Within DFT-r2SCAN, hexagonal LaPt2Al3 (No. 191) is found to have a formation energy of -1.0 eV/atom.

Within r2SCAN+rVV10, monoclinic Rb2Cd2PuTe4 (No. 12) is found to have a formation energy of -1.0 eV/atom.

Within DFT-r2SCAN, LaYAgZn (F-43m) is found to have a formation energy of -0.3 eV/atom.

MnGe2 (C2/m) was studied in DFT-r2SCAN, where its formation energy equals 0.1 eV/atom.

cubic Mg2CuAu (No. 225) was studied in DFT-r2SCAN, where its formation energy equals -0.4 eV/atom.

rhombohedral La4Ir2Au (No. 166) was studied in r2SCAN+rVV10, where its formation energy equals -0.7 eV/atom.

Within r2SCAN+rVV10, triclinic Cs2TiTe2Se (No. 2) is found to have a formation energy of -1.3 eV/atom.

Within DFT-r2SCAN, orthorhombic Ag5(PO4)F2 (No. 38) is found to have a formation energy of -1.2 eV/atom.

Within DFT-r2SCAN, Mg14GaSi (Amm2) is found to have a formation energy of 0.0 eV/atom.

Within DFT-r2SCAN, cubic FeCoRhGa (No. 216) is found to have a formation energy of -0.4 eV/atom.

Within DFT-r2SCAN, monoclinic Ca8Mg2Pd (No. 12) is found to have a formation energy of -0.1 eV/atom.

tetragonal La5Co2Ga (No. 140) was studied in DFT-r2SCAN, where its formation energy equals -0.2 eV/atom.

hexagonal SrNbGe3 (No. 194) was studied in DFT-r2SCAN, where its formation energy equals -0.5 eV/atom.

Within DFT-r2SCAN, Pd5Al2 (Pnma) is found to have a formation energy of -0.7 eV/atom.

Within DFT-r2SCAN, rhombohedral Li3Y3SnS8 (No. 166) is found to have a formation energy of -1.8 eV/atom.

Within DFT-r2SCAN, tetragonal Ca2MgAl (No. 123) is found to have a formation energy of -0.1 eV/atom.

Within DFT-r2SCAN, hexagonal Co7Pd (No. 187) is found to have a formation energy of 0.1 eV/atom.

Within r2SCAN+U+rVV10, CsIn2CrCl6 (Pmn21) is found to have a formation energy of -1.4 eV/atom.

Within DFT-r2SCAN, rhombohedral Tl2AgAl3F12 (No. 166) is found to have a formation energy of -3.2 eV/atom.

Within DFT-r2SCAN, VPd14Sn (P4/mmm) is found to have a formation energy of -0.2 eV/atom.

orthorhombic SrCa3Mn3TiO12 (No. 38) was studied in r2SCAN+U, where its formation energy equals -2.7 eV/atom.

In experiments on Bi2O3 (P21/c), the formation enthalpy is -577 kJ/mol (298 K). orthorhombic Bi2O3 (No. 43) was studied in DFT-r2SCAN, where its formation energy equals -1.1 eV/atom.

Mg2HfZrRh4 (P4/mmm) was studied in DFT-r2SCAN, where its formation energy equals -0.9 eV/atom.

Within DFT-r2SCAN, tetragonal Sr2ScRh4As3 (No. 115) is found to have a formation energy of -0.9 eV/atom.

triclinic C13H12FNO4 (No. 2) was studied in r2SCAN+rVV10, where its formation energy equals -0.4 eV/atom.

Within r2SCAN+rVV10, orthorhombic K2MnTiS4 (No. 70) is found to have a formation energy of -1.4 eV/atom.

orthorhombic Fe5Pd6Cu (No. 71) was studied in DFT-r2SCAN, where its formation energy equals -0.1 eV/atom.

Within DFT-r2SCAN, orthorhombic TiFeSi (No. 38) is found to have a formation energy of -0.6 eV/atom.

Within r2SCAN+rVV10, rhombohedral Sr3P (No. 166) is found to have a formation energy of -0.7 eV/atom.

Within DFT-r2SCAN, Ba8Au3In2 (Cmmm) is found to have a formation energy of -0.5 eV/atom.

orthorhombic Rh6Zn5B (No. 71) was studied in DFT-r2SCAN, where its formation energy equals -0.4 eV/atom.

triclinic CsLaGe2Br8 (No. 2) was studied in r2SCAN+rVV10, where its formation energy equals -1.3 eV/atom.